Calculated properties

[DFT-r2SCAN] Al12CdNi3Zn2 (space group P4/mmm, #123): E_form = -0.24 eV atom⁻¹
[r²SCAN+rVV10] TaOCl2 (tantalum oxide dichloride) (space group C2/m, #12): E_form = -2.16 eV atom⁻¹ [experiment: TaOCl2 (phase not stated): formation enthalpy -2.04 eV/atom]
[r²SCAN+rVV10] P4Sn3 (space group P-43m, #215): E_form = 0.03 eV atom⁻¹
[r²SCAN+rVV10] Ca3O7Zr2 (space group Cmcm, #63): E_form = -3.53 eV atom⁻¹
[DFT-r2SCAN] MgAl2S4 (magnesium thioaluminate) (space group I-4, #82): E_form = -1.39 eV atom⁻¹
[r²SCAN+U] CrTi2V2O8 (space group Pc): E_form = -2.78 eV atom⁻¹
[r²SCAN+rVV10] PrTe2Tl (space group R-3m, #166): E_form = -1.26 eV atom⁻¹
[r²SCAN+U] HfO50W24 (space group P1, #1): E_form = -1.98 eV atom⁻¹
[r²SCAN+rVV10] O3TiTl2 (space group Pnma, #62): E_form = -2.09 eV atom⁻¹
[DFT-r2SCAN] AgBi2InS5 (space group C2/m, #12): E_form = -0.47 eV atom⁻¹
[DFT-r2SCAN] AlCu3Mg2 (space group R-3m, #166): E_form = -0.23 eV atom⁻¹
[DFT-r2SCAN] Tl2AgAuGe2Te6 (space group C2/c): E_form = -0.17 eV atom⁻¹
[DFT-r2SCAN] Hf2MgN3 (space group P63/mmc, #194): E_form = -1.61 eV atom⁻¹
[r²SCAN+rVV10] ClNa6O5P (space group F-43m, #216): E_form = -2.09 eV atom⁻¹
[r²SCAN+U] CdIn8Mn3O16 (space group P-4m2, #115): E_form = -1.91 eV atom⁻¹
[DFT-r2SCAN] HNi3P (space group R-3c, #167): E_form = -0.21 eV atom⁻¹
[DFT-r2SCAN] As3H3Si5 (space group P63, #173): E_form = -0.03 eV atom⁻¹
[DFT-r2SCAN] Be2C2Sc (space group P-3m1, #164): E_form = -0.34 eV atom⁻¹
[DFT-r2SCAN] CaP2Th (space group R-3m, #166): E_form = -1.63 eV atom⁻¹
[DFT-r2SCAN] cubic cadmium peroxide (space group Pa-3, #205): E_form = -0.67 eV atom⁻¹
[DFT-r2SCAN] AgDyMgPd (space group F-43m, #216): E_form = -0.55 eV atom⁻¹
[DFT-r2SCAN] ScH3 (scandium trihydride) (space group R-3c, #167): E_form = -0.26 eV atom⁻¹
[r²SCAN+rVV10] RuI2 (ruthenium(II) iodide) (space group P-3m1, #164): E_form = -0.08 eV atom⁻¹
[r²SCANh] Sn3GeS4 (space group R3): E_form = -0.38 eV atom⁻¹